Calculated properties

At the HSE level, Vac_La (q = 0) (site 2 of 2) in La2O6PbSn (space group R3) (40-atom simulation cell, with respect to the elemental phases) (remark: doubtful: it includes the strain energy of another functional's geometry) shows an energy of formation of 10.31 eV. According to r²SCAN, Na_Mg (site 2 of 4) in Cd4Mg4Se5Te3 (space group Pm) (1-in-8 replacement) has an a of 7.648 Å, a unit-cell edge length b of 4.368 Å, a unit-cell parameter c of 14.42 Å, an average of the 4 shortest interatomic distances from the doping site of 2.853 Å and a volumetric strain based on volume per atom of 0.351 %. At the r2SCAN+D3(BJ)-ATM level, a sheet of NbSe2Br2 (space group C2/m) (1 layer) shows an ionisation energy of 5.53 eV. According to r2SCAN+SOC, a (110)-oriented surface of N4V3W3 (space group P4mm) (8.2 Å thick film) (remark: doubtful: it includes the strain energy of another functional's geometry) has a surface formation energy of 1.84 J/m². At the r²SCAN level, Zn_Ga (q = 0) in AlGaN4Zn3 (space group Cc) (cell size N_atoms = 36) shows a mean outward displacement of first-shell atoms from the defect site of 0.075 Å and a maximum displacement of a host atom from its unrelaxed position of 0.123 Å. At the GGA-PBEsol level, a (010)-oriented surface of iron dinitride (space group Pnnm) (4.6 Å thick film) shows a workfunction of 4.57 eV. At the vdW-DF3-opt2 level, S_O in NOZr6 (space group R32) (1-in-4 replacement) shows a N(E) within ~0.4 eV of EF of 0.750 states/eV per atom. At the HSE level, Cd3S2Se (space group Fdd2) shows an atomic volume of 26.6 Å3/atom. At the GGA-PBEsol level, a (11-20)-oriented surface of As2PtRb4 (space group R-3m) (5.8 Å thick film) shows a N(E) within ~0.2 eV of EF of 1.082 states/eV per atom. At the r²SCAN level, In3Pt4Sc (space group C2/m) (remark: doubtful: the cells may differ in a second way, such as a distortion that only some of them made, so their differences needn't come from the stated change) shows a N(E) within ~0.4 eV of EF of 0.343 states/eV per atom. According to MACE-MPA-0+D3(BJ) (machine-learned potential), Se_O (2-fold site) in copper metasilicate (space group Pmma) (1-in-18 replacement) (remark: not the ground state) has an energy of substitution of 4.20 eV. At the r²SCAN level, a (001)-oriented surface of HfIn6Zr5 (space group Immm) (13.2 Å thick film) shows a workfunction of 3.92 eV. According to PET-MAD-S 1.6 (machine-learned potential), a (10-10)-oriented surface of BiF6Fr2 (space group P-3m1) (11.4 Å thick film) has a surface formation energy of 0.57 J/m². At the PET-OMat-S (machine-learned potential) level, LaMg2Pd2 (space group I4/mmm) shows an atomic volume of 21.8 Å3/atom. At the r²SCAN level, S_Te in BiIn4Te2 (space group I4_1/amd) (1-in-8 replacement) shows a calculated ε(lowest unoccupied) − ε(highest occupied) of 0.000 eV. At the r²SCAN level, Y_Sc (q = 0) in NSc2Y (space group R-3m) (cell size N_atoms = 36) shows a N(E) within ~0.4 eV of EF of 0.960 states/eV per atom.